First-principles data

DFT (PBEsol) run on Pb2CdS3 (space group Immm), +1.5% biaxial strain parallel to (001) finished: computed lowest direct bandgap = 1.101 eV
HSE06 hybrid DFT run on HfZrGe2O8 (space group I-4m2), +3% biaxial strain parallel to (100) finished: computed lowest direct bandgap = 5.848 eV